## bare Co(0001) surface, surface Co atom (bonded to H and 9 Co; level with the adsorbate-free surface's top heavy atom; one of 2 alike) beside reacted H2 (split into 2 × H (on Co)), at a coverage of 1.19/nm²
PBEsol ΔSCF on r2SCAN+rVV10 geometries results
remark: its calibration, in a metal, may not carry over; other products may be lower; about the mean of a spin-split line
E_B(Co 2p3/2) (E_F = 0, calibrated to one experimental line): 778.23 eV

## Si-terminated bare CoSi2(111) surface (outermost trilayer Si-Co-Si), surface Co atom (bonded to 7 Si, and to P of the adsorbate; 0.4 Å below the adsorbate-free surface's top heavy atom) beside intact adsorbed PH3, at a coverage of 0.91/nm²
RPBE ΔSCF on r2SCAN+rVV10 geometries results
remark: its lab check passed, but had no case like this; its calibration, in a metal, may not carry over
E_B(Co 2p3/2) (E_F = 0, calibrated to one experimental line): 778.65 eV

## bare amorphous InGaZnO4, Co atom (bonded to 5 C and Co; one of 2 alike) of intact adsorbed dicobalt hexacarbonyl tert-butylacetylene, coverage 0.86 per nm²
r2SCAN ΔSCF on r2SCAN+rVV10 geometries results
remark: its lab check passed, but had no case like this; one small patch, and a learned potential made the glass; its calibration, in a metal, may not carry over; less sure for a transition metal in a compound
Co 2p3/2 core ionization energy (relative to the vacuum level of the surface with no adsorbate, calibrated using one experimental peak): 786.77 eV